| Crystal | Case | Theory | Remark | Reaction energy (each species adsorbed separately) [eV] |
|---|---|---|---|---|
| chlorine loss from adsorbed SiCl4 (SiCl4* → SiCl3* + Cl*) on the Si/Ti-terminated C54-TiSi2(131) slab with bulk axes a < b < c | - | optB88-vdW//rev-vdW-DF2 | not checked against measurements | -2.50 |
| surface reaction Al(acac)I(ads) → Al(acac)(ads) + I(ads) on RhAl(110) (Al/Rh-terminated) | acac: acetylacetonate | r2SCAN+rVV10//rev-vdW-DF2 | this method puts whole depositions too far uphill; a pose with a barely broken bond is lower | -0.40 |